formula	symmetry	case	functional	remark	equilibrium activation energy for diffusion by the C vacancy mechanism, relative to its most stable site (Zr-rich limit) [eV]	equilibrium activation energy for diffusion by the C vacancy mechanism, relative to its most stable site (C-rich limit) [eV]
ZrC	Fm-3m	dissolved In, rich limits set by the pure elements or spontaneous vacancies, ignoring other compounds	optB86b-vdW on r²SCAN geometries	the same calculation in r2SCAN missed its lab check	3.32	5.97